First-principles data

a-Si$_{3}$N$_{4}$ with 4.3 NH$_{2}$/nm² and 4.3 NH/nm², reaction SiMe3(NHSiMe3) → hmds* + H* (by N-H scission, opening one of the surface's Si-N bonds; SiMe3(NHSiMe3) = hexamethyldisilazane), 1.16 nm² supercell by r2SCAN+rVV10 (remark: one patch of a glass that a learned potential made; the saddle covers only part of the step; the slab has a lower form) -> Bader charge of the reacting Si atom at the transition state 3.11 e, Bader charge of the reacting H atom at the transition state 0.45 e
a-SiO$_{2}$ with an OH site density of 4.1 sites/nm², reaction APTES → C9H22NO3Si* + H* (by N-H scission, opening one of the surface's Si-O bonds; APTES = (3-aminopropyl)triethoxysilane), 1.45 nm² supercell by r2SCAN+rVV10 (remark: one patch of a glass that a learned potential made; the slab has a lower form) -> Bader charge of the reacting Si atom at the transition state 3.32 e, Bader charge of the reacting O atom at the transition state -1.54 e, Bader charge of the reacting N atom at the transition state -1.50 e, Bader charge of the reacting H atom at the transition state 0.54 e